DFT results

[PBEsol] YO (space group Fm-3m, No. 225): D_calc = 6.47 g cm⁻³, energy above the convex hull of competing phases = 103 meV/atom, DOS at EF = 0.39 per eV per atom
[r2SCAN+U] Ca3LaTaV2WO12 (space group P21, No. 4): D_calc = 6.34 g cm⁻³, energy above the convex hull of competing phases = 33 meV/atom
[r²SCAN] Y2Bi2Te (space group P4/nmm, No. 129): D_calc = 7.79 g cm⁻³, energy above the convex hull of competing phases = 42 meV/atom, atomization energy per atom = 4.14 eV per atom, DOS at EF = 0.19 per eV per atom
[r2SCAN+rVV10] NaCl-type SnAs: D_calc = 6.85 g cm⁻³, energy above the convex hull of competing phases = -8 meV/atom, atomization energy per atom = 3.35 eV per atom, DOS at EF = 0.30 per eV per atom
[r2SCAN+rVV10] Zr2CS2 (space group P-3m1, No. 164): D_calc = 4.65 g cm⁻³, energy above the convex hull of competing phases = 189 meV/atom, atomization energy per atom = 6.56 eV per atom, DOS at EF = 0.17 per eV per atom
[r²SCAN] Fe5O4S (space group P63/mmc): D_calc = 5.84 g cm⁻³, energy above the convex hull of competing phases = 249 meV/atom, atomization energy per atom = 4.77 eV per atom
[r2SCAN+U] CsTlCu2O2 (space group Imm2, No. 44): D_calc = 6.24 g cm⁻³, energy above the convex hull of competing phases = 28 meV/atom
[r2SCAN+rVV10] SnTe2 (space group P-3m1): D_calc = 6.42 g cm⁻³, energy above the convex hull of competing phases = 50 meV/atom, atomization energy per atom = 2.97 eV per atom, DOS at EF = 0.32 per eV per atom
[r²SCAN] MgZnBr4 (space group Cmcm): D_calc = 4.14 g cm⁻³, energy above the convex hull of competing phases = 55 meV/atom, atomization energy per atom = 2.74 eV per atom
[r²SCAN] MgSiAs2 (space group P41212, No. 92): D_calc = 3.45 g cm⁻³, energy above the convex hull of competing phases = 72 meV/atom, atomization energy per atom = 3.38 eV per atom
[r²SCAN] BaTeO3 (space group P41): D_calc = 5.52 g cm⁻³, energy above the convex hull of competing phases = 42 meV/atom, atomization energy per atom = 4.62 eV per atom
[r²SCAN] Ba4Pb2Ti4SnNb4O24 (space group P-42m, No. 111): D_calc = 6.57 g cm⁻³, atomization energy per atom = 6.21 eV per atom, DOS at EF = 0.20 per eV per atom
[r²SCAN] ordered CdTe0.25S0.75 (space group P3m1, No. 156): D_calc = 5.07 g cm⁻³, energy above the convex hull of competing phases = 38 meV/atom, atomization energy per atom = 2.63 eV per atom
[r²SCAN] Fe4Zn9 (space group I-43m, No. 217): D_calc = 7.70 g cm⁻³, energy above the convex hull of competing phases = -8 meV/atom, atomization energy per atom = 2.48 eV per atom, DOS at EF = 0.31 per eV per atom
[r2SCAN+rVV10] RbAu (space group F-43m): D_calc = 4.14 g cm⁻³, energy above the convex hull of competing phases = 313 meV/atom, atomization energy per atom = 2.27 eV per atom [expt.: RbAu (CsCl type, Pm-3m): density 6.78 g/cm³]
[r2SCAN+rVV10] Sm6Ni15As10 (space group P63/m, No. 176): D_calc = 8.78 g cm⁻³, energy above the convex hull of competing phases = 6 meV/atom, DOS at EF = 0.66 per eV per atom
[r2SCAN+U+rVV10] Pb2CdMnS2Br4 (space group C2/m, No. 12): D_calc = 6.05 g cm⁻³
[r²SCAN] Ca4In2O (space group I41/amd, No. 141): D_calc = 4.03 g cm⁻³, energy above the convex hull of competing phases = 24 meV/atom, atomization energy per atom = 3.55 eV per atom, DOS at EF = 0.14 per eV per atom
[r2SCAN+U] monoclinic NaNiO2: D_calc = 4.80 g cm⁻³, energy above the convex hull of competing phases = -28 meV/atom [expt.: density 4.72 g/cm³ (monoclinic low-temperature form)]
[r²SCAN] Zn2AuInSn2Te8 (space group P-4, No. 81): D_calc = 5.97 g cm⁻³, energy above the convex hull of competing phases = 24 meV/atom, atomization energy per atom = 2.71 eV per atom
[r2SCAN+U] K2CuO2 (space group Immm): D_calc = 3.79 g cm⁻³, energy above the convex hull of competing phases = 45 meV/atom
[r²SCAN] VB2 (space group I41/amd): D_calc = 5.18 g cm⁻³, energy above the convex hull of competing phases = 15 meV/atom, atomization energy per atom = 6.44 eV per atom, DOS at EF = 0.45 per eV per atom [expt.: VB2 (hexagonal, P6/mmm): density 5.066 g/cm³, cohesive energy 6.43 eV per atom (atomization energy from thermochemical data at 298 K)]
[r²SCAN] Sc3HfTe4 (space group P-3m1, No. 164): D_calc = 6.84 g cm⁻³, energy above the convex hull of competing phases = 142 meV/atom, atomization energy per atom = 4.57 eV per atom, DOS at EF = 0.77 per eV per atom
[r²SCAN] GdScO3 (space group Pnma): D_calc = 6.64 g cm⁻³, energy above the convex hull of competing phases = -6 meV/atom, atomization energy per atom = 7.11 eV per atom [expt.: density 6.638 g/cm³ (perovskite, from unit-cell volume)]